DFT results

Formula	Symmetry	System	Method	Remark	Result
Ca1 Co2 Sb1 Si1	Fmm2	-	HISS	-	calculated energy band gap 0.0 eV
Hg1 Mg1 S2	Cm	-	GGA-PBEsol	-	incompressibility 56 GPa
Ga1 Ir2 Mg1	Fm-3m	-	PET-OMat-S (machine-learned potential)	-	volume per atom 14 Å³ per atom
S3 Se5 W4	P3m1	+1.2% (0001) biaxial strain	rVV10	without LO-TO splitting	highest-frequency Γ mode without LO–TO splitting 389 1/cm
As2 S1 Sb2 Se1 Te4	P2/m	-	rev-vdW-DF2	doubtful: it includes the strain energy of another functional's geometry	heat of formation -0.1 eV per atom
Se1 Zr1	P4/nmm	-	LDA	-	average DOS within approximately ±0.4 eV of the Fermi level 0.586 states/eV per atom
orthorhombic MgSiN2	Pna21	+0.8% biaxial strain in the (001) plane	PET-OMAD-S (machine-learned potential)	-	volume per atom 11 Å³ per atom
rock-salt HfN	-	-	GGA-PBEsol	-	average DOS within approximately ±0.2 eV of the Fermi level 0.297 states/eV per atom; mean carrier speed at the Fermi energy 11.09 10⁵ m/s
Ba1 Cu2 Ge1 S4	P3121	+1.6% biaxial strain in (0001), no Poisson relaxation	r²SCAN	without LO-TO splitting	highest-frequency Γ mode without LO–TO splitting 376 1/cm
Sc7 Ti1	P-6m2	-	LDA	-	heat of formation 0.0 eV per atom
Li3 Nb1 Se2 Te2	Cmm2	-	SevenNet-0 (machine-learned potential)	-	volume per atom 34 Å³ per atom
Cu4ZnAl	C2/m	-	r²SCAN	doubtful: it relaxed to a cell whose proportions differ from the given one's by over 8%	volume per atom 12 Å³ per atom
CuSnAsTe	R3m	-	r²SCAN	-	heat of formation -0.1 eV per atom
Al3 As2 Sb1 Se3 Zn3	Cm	-	LDA	-	heat of formation -0.5 eV per atom
Al2TeSe4	I4/m	at 0.5 GPa	GGA-PBEsol	without LO-TO splitting	highest-frequency Γ mode without LO–TO splitting 405 1/cm
As2 Ga5 P3	R3m	-	GGA-PBEsol	-	incompressibility 78 GPa
Rb4H3I	Pm-3m	-	r²SCAN	-	volume per atom 38 Å³ per atom
Al1 O3 Sr1	Pm-3m	applied [110]–[001] shear of +1.5%	CHGNet 0.3.0 (machine-learned potential)	-	energy relative to the unstrained structure 0.422 meV per atom; tangential stress 0.784 GPa
Ni2 Pd1 Pt1 V2	Pmm2	-0.5% (100) biaxial strain	OFR2	-	volume per atom 13 Å³ per atom
Ba4 C3 F1	Pm-3m	in the Ba4O3F lattice	r²SCAN	-	average DOS within approximately ±0.2 eV of the Fermi level 1.111 states/eV per atom
C1 Nb1 Zr1	P-62m	-	PET-OMat-S (machine-learned potential)	without LO-TO splitting	highest-frequency Γ mode without LO–TO splitting 452 1/cm
Al5 Ru3	P2/m	-	HSE	-	heat of formation -0.5 eV per atom
chalcopyrite CuAlS2	-	under 2 GPa pressure	PET-MAD-S 1.6 (machine-learned potential)	-	average κL at 300 K 5.785 W/mK; lattice thermal conductivity κ⊥ (normal to c) at 300 K 5.801 W/mK; c-axis component of the lattice thermal conductivity tensor at 300 K 5.753 W/mK; mean phonon thermal conductivity κph at 300 K, excluding phonon-isotope scattering 5.809 W/mK
Cu2 Ru1 Zr1	P4/mmm	-	r²SCAN	-	bulk resistivity at room temperature 14 μΩ-cm